Compound, Space group, Case, Method, Remark, Result
C₄Ca₃Co, No. 12, -, r2SCAN meta-GGA, without LO-TO splitting, highest-frequency Γ mode without LO–TO splitting 1645 cm-1
Au₂Nb₅Ta₃, No. 38, -, vdW-DF-cx, -, density of electronic states g(E) within roughly 0.2 eV on either side of the Fermi level 0.933 states/eV per atom
O₅Sc₂Sr₂, No. 12, -, r2SCAN meta-GGA, -, cell volume per atom 14.7 Å³ per atom
Cu₂Se₃SnTeZn, No. 8, +2.4% isotropic strain within the (001) plane, r2SCAN meta-GGA, -, lowest q = 0 optical phonon frequency ν_opt (minus sign if imaginary) 57.19 cm-1
CsSrCO3F, P-6m2, +0.75% biaxial strain in the (11-20) plane, r2SCAN+D3(BJ)-ATM, -, lowest q = 0 optical phonon frequency ν_opt (minus sign if imaginary) 89.30 cm-1; one-third of the trace of the high-frequency dielectric tensor 2.444; directionally averaged long-wavelength refractive index 1.563
InSbSe₂, No. 8, -, PET-OMAD-S (machine-learned potential), -, lowest q = 0 optical phonon frequency ν_opt (minus sign if imaginary) 51.05 cm-1
OSc₂, No. 186, cell parameters taken from Sc₂N, HSE06 hybrid DFT, -, density of electronic states g(E) within roughly 0.2 eV on either side of the Fermi level 0.681 states/eV per atom
Hg₅S₂Te₄Zn, No. 156, -, r2SCAN meta-GGA, without LO-TO splitting, highest-frequency Γ mode without LO–TO splitting 262 cm-1